| Crystal | System | Method | Remark | Quadrupole coupling C_Q of ⁶⁷Zn [MHz] |
|---|---|---|---|---|
| a-InGaZnO (In:Ga:Zn = 1:1:4) | Zn atom (bonded to 4 O at 1.91 to 2.13 Å), defect-free, quenched sample 4 | HSE06 on r²SCAN geometries | such values missed their lab check; a learned potential made the glass | 23.8 |